{"compound": "4H-SiC", "space_group": "P63mc, No. 186", "system": "(Cl_{C}–v_{Si}) defect complex, 4H polytype, charge +2, spin 3/2, on the hexagonal site of Si and the quasi-cubic site of C, about Cs symmetry, nucleus: Si with 4 C at 1.84 to 1.90 Å, 1.84 Å from the atom with the most spin", "method": "PBEsol on HSE06 geometries", "remark": "a state with opposed spins is lower; the ground state is unsure", "net spin on the atom (in its Voronoi cell) [electrons]": 0.016}
{"compound": "TiF4/Al(CH3)3/H2 thermal ALD process for TiAl on Al-terminated γ-TiAl(110)", "system": "doses: 10 Pa for 2 s then 100 Pa for 10 s then 100 Pa for 10 s, with 5 s purges", "method": "a mean-field microkinetic model on r2SCAN+rVV10//rev-vdW-DF2 (worse than guessing on published processes)", "remark": "this model missed its lab check; saturation is unsure, as dense layers rebuild the surface; the slab's lower magnetic state isn't used; no growth of TiAl, with solid TiC favoured; that may be false, as this functional puts deposition too far uphill; not yet steady", "net Al growth per cycle (200 °C) [atoms/nm²]": 0.037, "net Ti growth per cycle (200 °C) [atoms/nm²]": 0.00}
{"compound": "polar orthorhombic (Pca21) Hf0.5Zr0.5O2 with Gd on 6.25% of the cation sites and compensating vacancies on 1.56% of the O sites", "system": "(111) film at 0% biaxial strain, one quasi-random Hf15Zr15Gd2O63 cell", "method": "LDA", "remark": "not checked against measurements", "mean static permittivity (at fixed strain)": 23.1, "static permittivity normal to the film (at fixed strain)": 22.9, "mean optical permittivity": 5.26, "static permittivity along the long axis a (at fixed strain)": 20.1, "static permittivity along b (at fixed strain)": 24.7, "static permittivity along the polar axis c (at fixed strain)": 24.5}
{"compound": "anatase TiO2:Sn (1 Sn_Ti per 8 f.u.)", "system": "(001) film at +2% biaxial strain, space group P2, the ideal anatase cell's axes a ≤ b", "method": "PBEsol", "remark": "the same calculation in r2SCAN+rVV10 missed its lab check; functionals disagree on whether it's polar; the cell is polar, so this may be a frozen ferroelectric's response; r2SCAN+rVV10 missed a lab check of how strain shifts anatase's soft mode", "soft-mode frequency along a [cm-1]": 86, "soft-mode frequency along b [cm-1]": 86, "soft-mode frequency along c [cm-1]": 296, "soft-mode share of the ionic permittivity along a": 0.21, "soft-mode share of the ionic permittivity along b": 0.21, "soft-mode share of the ionic permittivity along c": 0.17}
{"compound": "hydroxyl-covered monoclinic ZrO2(001) with a bridging OH density of 7.5 × 10¹⁴ cm⁻²", "system": "surface Zr atom (bonded to 6 O, and to Cl of the adsorbate; 1.1 Å below the adsorbate-free surface's top heavy atom) beside the adsorbed product of the step O-H* + HfCl4 → O-HfCl3* + HCl, at a coverage of 0.93/nm²", "method": "r2SCAN on r2SCAN+rVV10 geometries", "remark": "the product may have lower forms", "Bader charge of Zr (ground state) [e]": 2.63, "Bader charge of Zr (with the core hole, counting its charge) [e]": 2.68}
{"compound": "initially bare RuO2(110), after replacing 7.7 O per nm² by 2 Cl each", "system": "reaction O(surface) + Cl2(g) → 2 Cl(surface) + 1/2 O2(g), A = 1.18 nm² per surface cell", "method": "rev-vdW-DF2//r2SCAN+rVV10", "remark": "not checked against measurements; a rebuilt layer, which a real surface needn't reach; its electronic state is in doubt", "mean reaction energy (from zero up to this coverage) [eV]": -0.37}
{"compound": "unsupported 7-cation-layer HfO2 (110) slab cleaved from the tetragonal P42/nmc phase", "system": "indexed with a = 3.6 Å, b = 3.6 Å, c = 5.2 Å, no adsorbates, symmetry imposed", "method": "HSE06 on r2SCAN+rVV10 geometries", "remark": "this method missed its lab check; keeps its phase only while its symmetry is held; the k-mesh can miss a band edge", "ionisation energy (from the bulk band edge, mean of both faces) [eV]": 9.06}
{"compound": "pristine Cu(111)", "system": "MoCl5 adsorbed on a full inhibitor layer of acetylacetone (enol) (bound by Hacac → C5H7O2* + ½ H2; 2.7 per nm²), less one molecule per cell,, slab cell with a surface area of 1.48 nm²", "method": "transition-state theory on optB88-vdW//r2SCAN+rVV10", "remark": "not checked against measurements; with estimated vibrations", "Arrhenius activation energy of molecular desorption (400 °C) [eV]": 3.12, "log10 of the rate constant of molecular desorption in s⁻¹ (250 °C)": -12.4, "log10 of the rate constant of molecular desorption in s⁻¹ (400 °C)": -5.7, "log10 of the rate constant of molecular desorption in s⁻¹ (550 °C)": -1.4}